Calculated properties

Task: estimate the DFT (PBEsol) result for Mg on Al's site in Al3Sc [Pm-3m] (remark: not checked against measurements).
Answer: E$_f$ − E$_f$,min for Mg sites, Al-rich limit bounded by zero native defect formation energy 0.84 eV, E$_f$ − E$_f$,min for Mg sites, Sc-rich limit bounded by zero native defect formation energy 0.00 eV and ΔE$_f$ relative to the most stable Mg site (midpoint chemical potentials) 0.00 eV

Q: What does DFT (PBEsol) give for Al-site Mg (MgAl) in Al$_3$Ti [I4/mmm] (the 2b Al site, D022 structure) (remark: not checked against measurements)?
A: The E$_f$ − E$_f$,min for Mg sites, Al-rich limit bounded by zero native defect formation energy is 1.17 eV, the E$_f$ − E$_f$,min for Mg sites, Ti-rich limit bounded by zero native defect formation energy is 0.00 eV and the ΔE$_f$ relative to the most stable Mg site (midpoint chemical potentials) is 0.00 eV.

Task: estimate the RPBE result for Al-site Mg (MgAl) in Al$_3$Ni$_2$ [P$\bar{3}$m1] (the 2d Al site) (remark: not checked against measurements).
Answer: E$_f$ − E$_f$,min for Mg sites, Ni-rich limit bounded by zero native defect formation energy 0.00 eV, E$_f$ − E$_f$,min for Mg sites, Al-rich limit bounded by zero native defect formation energy 0.27 eV and ΔE$_f$ relative to the most stable Mg site (midpoint chemical potentials) 0.00 eV